Task: estimate the r²SCAN result for an O atom (bonded to 1 In, 1 Ga and 1 Zn at 1.83 to 2.05 Å) (the lower in coupling of 2 such) in InGaZnO4 in a low-density amorphous state at 5.24 g/cm³ (undefected host, quenched structure no. 7) (remark: such values missed their lab check; a learned potential made the glass).
Answer: ¹⁷O quadrupolar coupling constant C_Q -5.37 MHz and ηQ 0.83

Q: What does HSE06 on r2SCAN geometries give for an O atom (bonded to 4 In; 2.54 Å from the defect) at an O vacancy (charge +2; the missing O was bonded to 3 In and 1 Zn; nearest metals In at 2.3 Å, In at 2.3 Å, Zn at 2.6 Å, In at 2.6 Å and In at 3.7 Å) in amorphous In-Ga-Zn oxide (In:Ga:Zn = 5:1:3) (remark: such values missed their lab check; a learned potential made the glass)?
A: The ¹⁷O quadrupolar coupling constant C_Q is 2.92 MHz.

Q: What does r²SCAN give for an O atom (bonded to 2 In and 1 Ga; 3.69 Å from the defect) at an O vacancy (charge 0; the missing O was bonded to 2 Ga and 1 Zn; nearest metals Ga at 1.6 Å, Ga at 1.7 Å, Zn at 1.8 Å, Ga at 3.7 Å and Zn at 3.9 Å) in non-crystalline In–Ga–Zn oxide with [In]:[Ga]:[Zn] = 1:3:2 (remark: such values missed their lab check; a learned potential made the glass)?
A: The ¹⁷O quadrupolar coupling constant C_Q is -4.06 MHz and the ηQ is 0.33.

Q: What does r²SCAN give for an O atom (bonded to 1 In, 1 Ga and 2 Zn at 1.85 to 2.29 Å) in non-crystalline In–Ga–Zn oxide with [In]:[Ga]:[Zn] = 4:2:3 (undefected host, quenched structure no. 4) (remark: such values missed their lab check; a learned potential made the glass; the sign means little, as η is near 1)?
A: The ¹⁷O quadrupolar coupling constant C_Q is 2.03 MHz and the ηQ is 0.94.

Q: What does HSE06 on r2SCAN geometries give for an O atom (bonded to 2 In and 1 Zn; 3.26 Å from the defect) at interstitial H (charge -1; as a hydroxyl; nearest metals In at 2.5 Å, In at 2.6 Å, Zn at 2.6 Å, Zn at 2.8 Å and In at 2.9 Å) in non-crystalline In–Ga–Zn oxide with [In]:[Ga]:[Zn] = 1:1:2 (remark: such values missed their lab check; a learned potential made the glass; metals trap two of the electrons, and in HSE06 such forms are almost never as stable as charge +1)?
A: The ¹⁷O quadrupolar coupling constant C_Q is 6.73 MHz.

Q: What does HSE06 on r2SCAN geometries give for an O atom (bonded to 1 In, 1 Ga and 2 Zn; 3.95 Å from the defect) at interstitial H (charge -1; as a hydroxyl; nearest metals Ga at 2.3 Å, Zn at 2.4 Å, Zn at 2.5 Å, Zn at 2.6 Å and Zn at 2.6 Å) in non-crystalline In–Ga–Zn oxide with [In]:[Ga]:[Zn] = 1:3:6 (remark: such values missed their lab check; a learned potential made the glass; metals trap two of the electrons, and in HSE06 such forms are almost never as stable as charge +1; includes a lasting rearrangement of the glass)?
A: The ¹⁷O quadrupolar coupling constant C_Q is -2.70 MHz.

Task: estimate the r2SCAN with semicore states result for an O atom (bonded to 3 Ga at 1.86 to 1.99 Å) in am-Ga2O3 (undefected host, quenched structure no. 4) (remark: such values missed their lab check; a learned potential made the glass).
Answer: ¹⁷O quadrupolar coupling constant C_Q 5.46 MHz

Task: estimate the r²SCAN result for an O atom (bonded to 3 In at 2.09 to 2.13 Å) in amorphous oxide of In and Ga in the atomic ratio 1:1 (undefected host, quenched structure no. 3) (remark: such values missed their lab check; a learned potential made the glass).
Answer: ¹⁷O quadrupolar coupling constant C_Q 4.19 MHz and ηQ 0.76

Task: estimate the LAK on r2SCAN geometries result for an O atom (bonded to 2 In and 1 Ga at 1.84 to 2.18 Å) in amorphous In-Ga oxide (In:Ga = 3:1) (defect-free, quenched sample 3) (remark: such values missed their lab check; a learned potential made the glass).
Answer: ¹⁷O quadrupolar coupling constant C_Q 4.20 MHz

Q: What does HSE06 on r2SCAN geometries give for an O atom (bonded to 2 In and 1 Ga at 1.89 to 2.12 Å) in non-crystalline In–Ga–Zn oxide with [In]:[Ga]:[Zn] = 10:1:1 (undefected host, quenched structure no. 3) (remark: such values missed their lab check; a learned potential made the glass)?
A: The ¹⁷O quadrupolar coupling constant C_Q is 4.58 MHz.

Task: estimate the LAK on r2SCAN geometries result for an O atom (bonded to 3 In and 1 Zn; 3.78 Å from the defect) at interstitial H (charge +1; as a hydroxyl; nearest metals Ga at 2.4 Å, In at 2.5 Å, Zn at 2.6 Å, In at 2.6 Å and Zn at 3.0 Å) in amorphous In-Ga-Zn oxide (In:Ga:Zn = 2:1:1) (remark: such values missed their lab check; a learned potential made the glass).
Answer: ¹⁷O quadrupolar coupling constant C_Q 2.13 MHz